At the r2SCAN+U level, monoclinic Rb6MnInO6 (space group P2_1) shows a formation energy of -1.6 eV/atom.
According to DFT (r2SCAN), CoNi2Ga2Ge (space group Amm2) (spin-orbit: if heavy) has a resistivity at 300 K of a square wire 8 nm wide in r2SCAN, with any correction for spin-orbit coupling of 5.1 μΩ cm.